Simulation summary

rhombohedral perovskite lanthanum gallate / Boltzmann equation in r2SCAN / r2SCAN BTE coherent share of κ<sub>lat</sub> at room temperature: 15.49 % / κ<sub>L</sub> anisotropy (max/min) at room temperature from the r²SCAN phonon BTE: 1.32 / minimum over directions of the lattice thermal conductivity κ<sub>l</sub> at room temperature from r2SCAN Boltzmann transport: 3.11 W/mK / ⟨Γ/ω⟩ (phonon BTE, r2SCAN, 300 K): 3.75 % / Tr(κ<sub>L</sub>)/3 at room temperature from DFT (r2SCAN) and the Boltzmann transport equation: 3.44 W/mK / direction-averaged κ<sub>L</sub> (r2SCAN, 300 K, 20 nm grains): 2.63 W/mK